* orthorhombic Co1 Ru7 (space group #38), -1% uniaxial deformation along [001]: DFT-PBEsol lattice parameter a 2.683 angstrom, lattice parameter b 8.418 angstrom, c-axis length 9.127 angstrom, theoretical density 12.35 g/cm³, avg. NN distance rNN 2.583 angstrom, shortest Ru–neighbor distance in the first coordination shell 2.572 angstrom